According to HSE06 hybrid DFT, 10H-SiC (P3m1) has a net magnetization of 0.00 μB per atom.
At the r2SCAN meta-GGA level, CoNi4H (R-3m) (remark: the magnetic order is undecided) shows a net magnetization of 0.00 μB per atom.
At the r2SCAN+rVV10 level, LiNO3 (R-3c) shows a net magnetization of 0.00 μB per atom.
At the r2SCAN meta-GGA level, Zr4AgIn3 (I4/mmm) shows a net magnetization of 0.00 μB per atom.
According to r2SCAN+rVV10, Hf3Se2 (I4/mmm) has a net magnetization of 0.00 μB per atom.
According to r2SCAN+rVV10, Pr4Te3Se (Pm-3m) (remark: 4f moments left out) has a net magnetization of 0.00 μB per atom.
According to r2SCAN+rVV10, Ag3Ta7O19 (P63/m) has a net magnetization of 0.00 μB per atom.
According to r2SCAN meta-GGA, Co8H (P-3m1) has a net magnetization of 1.56 μB per atom.
According to r2SCAN meta-GGA, inverse perovskite Sc3InN has a net magnetization of 0.00 μB per atom.
At the r2SCAN meta-GGA level, K2HgSiTe4 (I-42m) shows a net magnetization of 0.00 μB per atom.
According to vdW-DF-cx, DyAsTe (Pnma) (remark: 4f moments left out) has a net magnetization of 0.00 μB per atom.
According to r2SCAN+rVV10, Na2PtS3 (C2/m) has a net magnetization of 0.00 μB per atom.
According to r2SCAN+rVV10, AgAlSeS (Cc) has a net magnetization of 0.00 μB per atom.
According to r2SCAN meta-GGA, InGaTe (P3m1) has a net magnetization of 0.00 μB per atom.
According to DFT (PBEsol), Cr3GaC2 (P63/mmc) has a net magnetization of 0.25 μB per atom.
At the r2SCAN meta-GGA level, ZrVAs (Pnma) shows a net magnetization of 0.00 μB per atom.
According to r2SCAN+rVV10, ScTiAs (P4/nmm) (remark: the magnetic order is undecided) has a net magnetization of 0.00 μB per atom.
At the DFT (PBEsol) level, AgGaSiO4 (R3c) shows a net magnetization of 0.00 μB per atom.
According to DFT-LDA, Sc7PS5 (Cmcm) has a net magnetization of 0.00 μB per atom.
At the HSE06 hybrid DFT level, KCu3Te3 (P2_1/m) shows a net magnetization of 0.00 μB per atom.
According to r2SCAN meta-GGA, monazite-type PrVO4 (remark: 4f moments left out) has a net magnetization of 0.00 μB per atom.
According to r2SCAN meta-GGA, Pd8GaGe2 (C2/m) has a net magnetization of 0.00 μB per atom.
At the r2SCAN+rVV10 level, LiBa2Ir (R3m) shows a net magnetization of 0.00 μB per atom.
According to r2SCAN+U, Li2CuW2O8 (P-1) has a net magnetization of 0.00 μB per atom.